[PET-OMat-S (machine-learned potential)] tetragonal ZnIn2S4 (space group P-42m): C44 = 31.06 GPa, maximum zone-centre vibrational frequency of the computational cell = 313.2 1/cm, Poisson's ratio from the Hill-averaged bulk and shear moduli = 0.272, speed of sound (longitudinal, polycrystalline) = 4.154 km/s, isotropic aggregate VS = 2.326 km/s, elastic-constant Debye temperature TD = 264.5 K
[PET-OMat-S (machine-learned potential)] Sc4Co2Au (space group R-3m): C44 = 45.67 GPa, Poisson's ratio from the Hill-averaged bulk and shear moduli = 0.347, speed of sound (longitudinal, polycrystalline) = 4.558 km/s, isotropic aggregate VS = 2.205 km/s, elastic-constant Debye temperature TD = 280.0 K
[SevenNet-l3i5 (machine-learned potential)] Rb2PdH4 (space group P42/mnm): C44 = 4.63 GPa, Poisson's ratio from the Hill-averaged bulk and shear moduli = 0.332, speed of sound (longitudinal, polycrystalline) = 2.757 km/s, isotropic aggregate VS = 1.382 km/s, elastic-constant Debye temperature TD = 165.5 K
[PET-OMat-S (machine-learned potential)] trigonal IrCo3Ni2 (space group P3m1): C44 = 81.22 GPa, Poisson's ratio from the Hill-averaged bulk and shear moduli = 0.281, speed of sound (longitudinal, polycrystalline) = 5.360 km/s, isotropic aggregate VS = 2.958 km/s, elastic-constant Debye temperature TD = 432.1 K
[PET-MAD-S 1.6 (machine-learned potential)] tetragonal MgAg2I4 (space group I-42m): C44 = 8.81 GPa, maximum zone-centre vibrational frequency of the computational cell = 256.0 1/cm, Poisson's ratio from the Hill-averaged bulk and shear moduli = 0.324, speed of sound (longitudinal, polycrystalline) = 2.079 km/s, isotropic aggregate VS = 1.060 km/s, elastic-constant Debye temperature TD = 105.2 K
[SevenNet-0 (machine-learned potential)] hexagonal ZrPdSn (space group P63/mmc): C44 = 29.98 GPa, Poisson's ratio from the Hill-averaged bulk and shear moduli = 0.367, speed of sound (longitudinal, polycrystalline) = 4.410 km/s, isotropic aggregate VS = 2.021 km/s, elastic-constant Debye temperature TD = 252.7 K
[EAM (force field)] Zr2TiAl3 (space group P63/mmc): C44 = 22.81 GPa, Poisson's ratio from the Hill-averaged bulk and shear moduli = 0.382, speed of sound (longitudinal, polycrystalline) = 5.557 km/s, isotropic aggregate VS = 2.428 km/s, elastic-constant Debye temperature TD = 306.8 K
[PET-OMat-S (machine-learned potential)] Pd4NiPt4 (space group I4/mmm): C44 = 72.71 GPa, maximum zone-centre vibrational frequency of the computational cell = 189.5 1/cm, mixing energy relative to Pd4Ni5 and Pd4Pt5 in the I4/mmm structure = -13.18 meV per atom, Poisson's ratio from the Hill-averaged bulk and shear moduli = 0.378, speed of sound (longitudinal, polycrystalline) = 4.153 km/s, isotropic aggregate VS = 1.842 km/s
[PET-OMat-S (machine-learned potential)] tetragonal CaIr4Si2 (space group P42/mnm): C44 = 69.40 GPa, Poisson's ratio from the Hill-averaged bulk and shear moduli = 0.332, speed of sound (longitudinal, polycrystalline) = 4.767 km/s, isotropic aggregate VS = 2.391 km/s, elastic-constant Debye temperature TD = 316.8 K
[MACE-MPA-0 (machine-learned potential)] trigonal In2Ga4PAs5 (space group P3m1): C44 = 23.09 GPa, Poisson's ratio from the Hill-averaged bulk and shear moduli = 0.298, empirical Vickers hardness estimate = 4.147 GPa
[SevenNet-0 (machine-learned potential)] tetragonal Y2IrSi2 (space group P4/mbm) (remark: doubtful: the cell is unstable against strain in DFT): C44 = 59.03 GPa, Poisson's ratio from the Hill-averaged bulk and shear moduli = 0.362
[PET-MAD-S 1.6 (machine-learned potential)] tetragonal RaBe2P2 (space group I4/mmm): C44 = 38.18 GPa, Poisson's ratio from the Hill-averaged bulk and shear moduli = 0.234, speed of sound (longitudinal, polycrystalline) = 4.670 km/s, isotropic aggregate VS = 2.751 km/s, elastic-constant Debye temperature TD = 338.9 K